First-principles data

r²SCAN gives a-HfO₂ covered by Ni₃Sc (remark: a learned potential made the glass) a vacuum WF of the gate electrode with the dielectric removed of 3.392 eV and a work per unit area to separate the interface without relaxation of 3.243 J m-2.